HSE06 gives a Ga vacancy near the interface of SiO2 on polar GaN (1.2 Å into GaN from interface 2, N-polarity (000-1) face of GaN touching SiO2, 4 bonds to N) (remark: one site in one model; a metastable level; the defect moves or rebonds away from this site; not converged with the cell's size; an unsure charge correction; this method missed its lab check; includes rebonding) an E_T,vert(-2→-3) − E_V(GaN) of 3.30 eV, an E_relax after vertical transition (-2 → -3) of 1.29 eV, an E_T,vert(-3→-2) − E_V(GaN) of 0.97 eV, an E_relax after vertical transition (-3 → -2) of 1.04 eV and a mass-weighted structural difference between the equilibrium geometries in charge states -2 and -3 of 6.3 amu^½ Å.